First-principles data

Q: What does r²SCAN give for CaAm2(BO3)2 (C2/m)?
A: The saturation magnetisation μ_0M_s is 1.18 T and the spin polarisation at the Fermi level is 100 %.

Q: What does r²SCAN give for MnV3Se8 (P63mc)?
A: The saturation magnetisation μ_0M_s is 0.28 T and the spin polarisation at the Fermi level is 67 %.